First-principles data

[r²SCAN] GaHf2Pt9 [P4/mmm, tetragonal], neutral Pt monovacancy (site 1 of 4), 24-atom cell: near-Fermi-level density of states (DOS, window half-width ≈ 0.4 eV) = 0.379 states/eV per atom
[PBEsol] FeGa3 [P42/mnm, tetragonal], Ta on the Ga site (2-fold site), 1 in 24: cell parameter a = 6.247 Å, c lattice constant = 6.304 Å, average nearest-neighbor distance at the 2-coordinate dopant site = 2.471 Å, per-atom volume change ΔV/V_0 = -0.174 %